Calculated properties

With r2SCAN meta-GGA, we obtain for α-Ga2O3 (R-3c) with Ta on 3.12% of the Ga sites (1.3×10²¹ cm⁻³) (periodic array of neutral dopants, at the undoped r2SCAN lattice, a competing form, site symmetry 3) (remark: not checked against measurements) an energy relative to the lowest-energy form with site symmetry 1 of 0.15 eV, an average distance from Ta to its nearest neighbors of 2.054 angstrom, a shortest bond length around Ta of 2.009 angstrom, a longest first-neighbour distance around the tantalum atom of 2.100 angstrom, an off-site displacement of the tantalum atom of 0.03 angstrom and a magnetic moment per dopant atom of 1.26 μ_B.